compound & symmetry & case & theory & result & expt. \\
\hline
TiWRuAl & F-43m & - & r²SCAN & DOS near E$_{F}$ (about ±0.2 eV) 1.099 states/eV per atom; Fermi-surface average of v$_{F}$ 3.374 10⁵ m/s; G$_{H}$ 60.43 GPa; Hill-averaged Young's modulus 165.3 GPa; elastic constant C$_{11}$ 253.7 GPa; elastic constant C$_{12}$ 185.4 GPa & - \\
Nb$_{3}$Rh & Pm$\bar{3}$n & - & PBE & DOS near E$_{F}$ (about ±0.2 eV) 0.771 states/eV per atom & - \\
TiMoCu$_{2}$ & P4mm & - & LDA & DOS near E$_{F}$ (about ±0.2 eV) 1.008 states/eV per atom; Fermi-surface average of v$_{F}$ 2.269 10⁵ m/s & - \\
hcp Sc & P63/mmc & - & PBE & DOS near E$_{F}$ (about ±0.2 eV) 2.010 states/eV per atom; G$_{H}$ 30.30 GPa; Hill-averaged Young's modulus 76.89 GPa; elastic constant C$_{11}$ 99.67 GPa; elastic constant C$_{12}$ 39.52 GPa; elastic constant C$_{13}$ 30.42 GPa & shear modulus 29.1 GPa (α, close-packed hexagonal, 300 K), Young's modulus 75.5 GPa (296 K, low reliability), C11 99.3 GPa (single crystal), C12 39.7 GPa (single crystal), C13 29.4 GPa (single crystal) \\
nickel monoboride & Cmcm & -2.4% biaxial strain in the (100) plane & AM05 & DOS near E$_{F}$ (about ±0.2 eV) 0.289 states/eV per atom; Fermi-surface average of v$_{F}$ 4.390 10⁵ m/s; E$_{strain}$ 11.44 meV atom⁻¹; average in-plane stress (σ$_{xx}$ + σ$_{yy}$)/2 (tensile > 0) -10.39 GPa & - \\
B2 MgLa & - & - & PBE & DOS near E$_{F}$ (about ±0.2 eV) 1.066 states/eV per atom; Fermi-surface average of v$_{F}$ 3.479 10⁵ m/s; orientationally averaged unscreened plasma frequency 3.817 eV; bulk resistivity × MFP, directional mean 14.45 10⁻¹⁶ Ω m² & - \\
beta-lithium aluminide & - & -2% biaxial strain in the (001) plane & PBEsol & DOS near E$_{F}$ (about ±0.2 eV) 0.178 states/eV per atom; Fermi-surface average of v$_{F}$ 5.692 10⁵ m/s; orientationally averaged unscreened plasma frequency 3.176 eV; bare in-plane plasma frequency ω$_{p}$,ab 3.038 eV; unscreened plasma frequency along c 3.434 eV; bulk resistivity × MFP, directional mean 30.72 10⁻¹⁶ Ω m² & - \\
TiNb & Pm-3m & - & PBEsol & DOS near E$_{F}$ (about ±0.2 eV) 1.908 states/eV per atom; Fermi-surface average of v$_{F}$ 3.943 10⁵ m/s; orientationally averaged unscreened plasma frequency 7.842 eV; bulk resistivity × MFP, directional mean 3.894 10⁻¹⁶ Ω m² & - \\
Pt$_{2}$Al$_{3}$ & P$\bar{3}$m1 & +1% uniaxial strain along [0001] & LDA & DOS near E$_{F}$ (about ±0.2 eV) 0.171 states/eV per atom & - \\
TiWRuIr & P4mm & on the lattice of TiWRuCu & LDA & DOS near E$_{F}$ (about ±0.2 eV) 1.058 states/eV per atom; Fermi-surface average of v$_{F}$ 2.776 10⁵ m/s & - \\
B11 ZrAg & P4/nmm & - & LDA (VWN) & DOS near E$_{F}$ (about ±0.2 eV) 0.564 states/eV per atom; Fermi-surface average of v$_{F}$ 4.790 10⁵ m/s & - \\
HfWTiC$_{3}$ & P3m1 & on the lattice of HfWVC3 & PBEsol & DOS near E$_{F}$ (about ±0.2 eV) 0.256 states/eV per atom; orientationally averaged unscreened plasma frequency 4.416 eV; bare in-plane plasma frequency ω$_{p}$,ab 4.426 eV; unscreened plasma frequency along c 4.395 eV; bulk resistivity × MFP, directional mean 14.27 10⁻¹⁶ Ω m²; resistivity–mean free path product in the basal plane 13.96 10⁻¹⁶ Ω m² & - \\